Simulation summary

| Crystal | Symmetry | System | Theory | Remark | Result |
|---|---|---|---|---|---|
| wurtzite Zn0.67Mg0.33O with Sc on 12.5% of the cation sites and compensating vacancies on 6.25% of the cation sites | - | stress-free, one quasi-random Zn23Mg16Sc6O48 cell | r2SCAN+rVV10 | - | volume/cation 23.68 Å^3; c/a axial ratio 1.466; average internal cell parameter u, in units of c 0.4212 |
| O-covered Ir(111) (0.25 ML, fcc sites, 2×2) | - | surface O atom (bonded to Ir, and to C of the adsorbate; 0.7 Å above the adsorbate-free surface's top heavy atom) beside reacted Co(CO)3(NO) (split into C2CoNO3 (on Ir) and CO (on Ir and O)), surface coverage 0.98 nm⁻² | PBEsol ΔSCF on r2SCAN+rVV10 geometries | its lab check passed, but had no case like this; other products may be lower | O 1s BE (vs. EF, one-point calibration to experiment) 530.87 eV |
| C on N's site with added H near the interface of Al2O3 on GaN(0001) | - | 4.1 Å into the GaN from its (0001) gallium-face interface with Al2O3 (interface 1) | HSE06 | one site in one model; this method missed its lab check | isotropic part of the C-13 hyperfine tensor on the atom with the most spin, charge state +1 45.2 MHz |
| single Co adatom on the Cu(100) surface whose outermost layer is one-quarter W | - | - | PBEsol | the same calculation in r2SCAN+rVV10 missed its lab check on metal adatoms; a lower site may have been missed; the added element's arrangement is assumed; one such structure, met by chance | adsorption energy from the isolated gas-phase atom, surface-incorporated or rearranged configuration -6.124 eV |
| fluorinated m-HfO2(-111) (18.3 F nm⁻²) after 2.3 nm⁻² O → 2 F exchanges | - | one impact of a neutral 25 eV Ar atom, perpendicular incidence, path 1.32 Å from F lying 1.0 Å above the top and 0.56 Å from Hf lying 0.5 Å below the top, slab temperature 0 K, at the time of largest force on the projectile | r2SCAN molecular dynamics | one trajectory, not a mean | F_net on the projectile 36.9 eV/Å; distance r from the incident particle to the nearest Hf atom 1.78 Å; depth of the impinging particle referenced to the topmost atom of the host (positive downwards) -1.00 Å |
| elementary step *CH3CH2CH2C → *CH3CH2CHC + *H on the Ni/Si-terminated (010) facet of NiSi in the cell setting with b < a < c | - | - | rev-vdW-DF2 | this method missed its lab check | activation energy (Ea) relative to the adsorbed reactant state 0.57 eV |
| bare Ni(111) | - | ordered monolayer of the carboxylic acid C13H23F3O2 (R-COOH → RCOO* + ½ H2, R = 12,12,12-trifluorododecyl), 4.81 molecules per nm², 1 per cell | BEEF-vdW on rev-vdW-DF2 geometries | not checked against measurements; uncertain by about 0.2 μB | m_spin(coated FM slab) − m_spin(uncoated FM slab) 0.2 μB per molecule |
| alpha-quartz germania | - | N_O–N_O, charge +1, spin 1/2, about C1 symmetry, nucleus: O with 2 Ge at 1.73 to 1.74 Å, 3.84 Å from the atom with the most spin | r2SCAN on HSE06 geometries | - | quadrupolar coupling constant χ of oxygen-17 -7.52 MHz; Voronoi spin population of the atom 0.018 electrons |
| otherwise H-passivated Si(111) surface | - | reaction Si3H8(g) → Si2H5* + SiH3* (dissociative adsorption) at two neighbouring top atoms (bare Si and bare Si), lateral cell area of 1.15 nm² | RPBE//r2SCAN+rVV10 | r2SCAN+rVV10 missed its lab check on barriers; a lower path may exist | activation barrier from the adsorbed state 0.70 eV; ETS relative to separated reactants 0.86 eV; activation energy for the back reaction 2.79 eV; energetic span of the reaction path (largest rise from any state to a later one) 0.86 eV |
| O vacancy decorated with NH near the interface of amorphous La2O3 on amorphous SiO2 | - | 0.5 Å into the a-La2O3 from interface 1 | HISS | one site in one model; the passivant doesn't stay bonded at the defect; includes a wider rearrangement of the stack; involves a charge at which the stack's own anions bond to each other; an unsure charge correction; its depth differs with its charge; the same calculation in HSE06 missed its lab check | +5/+3 CTL referenced to the VBM of amorphous La2O3 1.96 eV |
| bare Pd(111) | - | S atom (bonded to H and C, and to 2 Pd of the surface) of intact adsorbed EtSH, coverage 0.95 per nm² | RPBE ΔSCF on r2SCAN+rVV10 geometries | not checked against measurements | core-level S 2p3/2 binding-energy shift (relative to S bonded to H and C in gaseous EtSH, after adding the adsorbate-free surface's work function) -0.43 eV |
| rhodium silicide Rh2Si | Pnma | Co2Si-type, b < a < c, uniaxial tension along [001], all other stress components relaxed | RPBE | not checked against measurements | engineering strain corresponding to the ideal tensile strength 20 % |
| amorphous SiO2 bearing 4.1 silicon-bound CH3 groups per square nanometer | - | adsorbed atomic F, surface coverage 0.69 nm⁻² | r2SCAN on r2SCAN+rVV10 geometries | one small patch, and a learned potential made the glass; at best metastable, as a reacted form is lower | vacuum level (VL) shift due to the adsorbate, referenced to the adsorbate-free surface 0.07 eV |
| fluorinated anatase TiO2(101), with 5.2 terminal F and 5.2 bridging F per nm² | - | recoil ejection of O from the surface, single trajectory, O bonded to 3 Ti atoms of the slab and 1.99 Å lower than the highest atom, given 11.64 eV of kinetic energy along the outward normal, 1.16 nm² supercell, T = 0 K | r2SCAN molecular dynamics | - | perpendicular kinetic energy E⊥ of O at 61.01 fs 0.48 eV; perpendicular kinetic energy E⊥ of O at 88.01 fs 0.24 eV |
| a-In–Ga–Zn–O with cation ratio In:Ga:Zn = 2:1:3 | - | O atom (bonded to 2 In and 2 Zn; 2.60 Å from the defect) at interstitial H (charge -1; as a hydroxyl; nearest metals In at 2.3 Å, In at 2.5 Å, Zn at 2.5 Å, Zn at 2.6 Å and Zn at 2.7 Å) | r2SCAN | not checked against measurements; a learned potential made the glass; metals trap two of the electrons, and in HSE06 such forms are almost never as stable as charge +1; without the cell's charged background, about 0.2 eV higher per unit of positive charge; with the core hole its sign may differ | initial-state oxygen 1s core-electron binding energy minus its mean value in the film without defects 0.30 eV; initial-state oxygen 1s core-electron binding energy minus that of the same atom without the defect 0.01 eV |
| Ru in place of one Ni atom 1.4 Å below the Al-terminated NiAl(100) surface | - | - | r2SCAN+rVV10 on rescaled rev-vdW-DF2 geometries | the same calculation in rev-vdW-DF2 missed its lab check on pure metals; the clean slab may be magnetic | E_f(Ru_Ni) vs. solid Ru and FM bulk Ni -0.34 eV |
| atomic I on Si-terminated IrSi(011) (b < a < c setting) with 8.9 Cl per nm² preadsorbed | - | lateral cell area: 1.57 nm² | rev-vdW-DF2 | - | sum of net atomic Bader charges over the adsorbate 0.10 e; Δφ on adsorption -0.13 eV; highest-frequency harmonic mode of the adsorbate 141 cm-1 |
| a shorted capacitor of wurtzite Al0.67Sc0.33N (0001) between Mo(110) electrodes | - | 8 cation planes thick, ordered alloy with zigzag chains of the rarer cation, bcc Mo strained to fit the film, abrupt single-domain model, polarized from bottom to top, with one N vacancy in the layer of cation plane 7 from the bottom, one per 83 Å², neutral cell | RPBE on r2SCAN+rVV10 geometries | not checked against measurements; includes a slide or shear of the stack | vacancy creation energy referred to N2 at 0 K, with no correction 3.37 eV |
| N2 molecule at an interstitial site in amorphous InGaZnO with an In:Ga:Zn ratio of 5:1:6 | - | adjacent to a void, where the 0 charge state is an intact N2 molecule with one N coordinated to no cation and the other to Zn at 2.44 Å, EF at the conduction band edge, with respect to gaseous N2 | HISS | a learned potential made the glass; not checked against measurements; without dispersion; one site in one model; includes a lasting rearrangement of the glass | E_f (q = 0) 1.30 eV |
| Mo(PF3)5 adsorbed on the Si-terminated Mo5Si3(110) surface | - | - | RPBE//rev-vdW-DF2 | the same calculation in rev-vdW-DF2 missed its lab check | reaction energy to form it from solid molybdenum and gaseous HF, PH3 and H2 -5.58 eV |
| amorphous Si2N2O surface with 1.7 nm⁻² NH2, 3.4 nm⁻² OH and 3.4 nm⁻² NH | - | recoil ejection of Si(OH) from the surface, simulated at 0 K in a 1.18 nm² cell, one trajectory: Si(OH) (1 Si-O and 2 Si-N bonds to the surface, Si 2.26 Å below the highest atom) kicked as a whole along the outward normal with 21.47 eV, the departing fragment being the kicked atoms plus any ligands held on them, less any that have broken away | r2SCAN molecular dynamics | a learned potential made the glass | kinetic energy associated with the fragment's normal velocity at 5.66 fs 18.79 eV; kinetic energy associated with the fragment's normal velocity at 11.49 fs 14.27 eV; kinetic energy associated with the fragment's normal velocity at 18.41 fs 9.61 eV; kinetic energy associated with the fragment's normal velocity at 27.08 fs 6.36 eV; kinetic energy associated with the fragment's normal velocity at 37.86 fs 4.00 eV; kinetic energy associated with the fragment's normal velocity at 51.86 fs 2.82 eV |
| Ba,W-codoped polar orthorhombic HfO2 (Pca2₁) with 6.25% Ba and 6.25% W on the cation sites | - | zero stress, one Hf28Ba2W2O64 SQS supercell, coherent switching, oxygen moving across the cation planes, Pbcm pathway | r2SCAN+rVV10 | - | saddle-point volume per cation site 33.48 Å^3; calculated Eg (at the transition state) 2.6 eV |
| hafnium disilicide (HfSi2) | Cmcm | C49 phase (c < a < b setting), uniaxial tension along [100], lateral stresses relaxed | r2SCAN | - | volume strain εV in tension at ε = 1% 0.4 %; volume strain εV in tension at ε = 2.5% 1.1 %; volume strain εV in tension at ε = 5% 2.2 %; volume strain εV in tension at ε = 7.5% 3.3 %; volume strain εV in tension at ε = 10% 4.5 % |
| W2N | I41/amd | free-standing 1.13 nm thick (101) film, 18 atomic layers, both faces W-terminated and cut 0.94 Å above the next N/W layer | PBEsol on rescaled r2SCAN geometries | functionals differ widely on its moments | N(EF) 0.687 states/(eV atom) |